At the DFT (LDA) level, cubic Y$_2$O$_3$ shows a longitudinal sound speed c$_l$ of 6.89 km s⁻¹, a transverse acoustic velocity of 3.58 km s⁻¹ and a Debye temperature (Θ$_D$) of 490 K. When it is measured, the longitudinal speed of sound is 6.66 km/s (cubic, polycrystal, 298 K, resonance), the transverse speed of sound is 3.609 km/s (cubic, polycrystal, 298 K, resonance) and the Debye temperature is 465 K (cubic, single crystal).
According to BEEF-vdW, rock-salt ZrC in Fm-3m has a longitudinal sound speed c$_l$ of 8.18 km s⁻¹, a transverse acoustic velocity of 4.98 km s⁻¹ and a Debye temperature (Θ$_D$) of 694 K. Measurements on it find a longitudinal speed of sound of 8.24 km/s (298 K) and a Debye temperature of 700 K (from elastic constants, per gram-atom of alloy).
At the vdW-DF-cx level, monoclinic Fe$_4$Al$_{13}$ shows a longitudinal sound speed c$_l$ of 7.66 km s⁻¹, a transverse acoustic velocity of 4.46 km s⁻¹ and a Debye temperature (Θ$_D$) of 608 K.
According to r²SCAN+rVV10, Ni3S2 in R32 has a longitudinal sound speed c$_l$ of 6.13 km s⁻¹, a transverse acoustic velocity of 3.22 km s⁻¹ and a Debye temperature (Θ$_D$) of 455 K.
At the r²SCAN+D4 level, AlB2-type CrB$_2$ shows a longitudinal sound speed c$_l$ of 9.83 km s⁻¹, a transverse acoustic velocity of 6.25 km s⁻¹ and a Debye temperature (Θ$_D$) of 1024 K. As measured, it has a Debye temperature of 570 K (calorimetric, low temperature, acoustic modes only convention, low-temperature heat capacity).
At the PBE+D3 level, Au shows a longitudinal sound speed c$_l$ of 3.22 km s⁻¹, a transverse acoustic velocity of 1.14 km s⁻¹ and a Debye temperature (Θ$_D$) of 148 K. As measured, Au (Fm-3m) has a longitudinal speed of sound of 3.281 km/s (298 K), a transverse speed of sound of 1220 m/s and a Debye temperature of 162 K (0 K, from elastic constants).
According to DFT-PBE, zinc blende CuI has a longitudinal sound speed c$_l$ of 3.24 km s⁻¹, a transverse acoustic velocity of 1.64 km s⁻¹ and a Debye temperature (Θ$_D$) of 178 K. Experimentally, it has a longitudinal speed of sound of 2.797 km/s (zincblende, single crystal, 300 K, Hill average of single-crystal constants, ultrasonic pulse) and a Debye temperature of 181 K (zincblende).
According to revPBE+D3, zinc-blende AlP in F-43m has a longitudinal sound speed c$_l$ of 7.99 km s⁻¹, a transverse acoustic velocity of 4.40 km s⁻¹ and a Debye temperature (Θ$_D$) of 534 K. In the lab, it shows a Debye temperature of 687 K (300 K).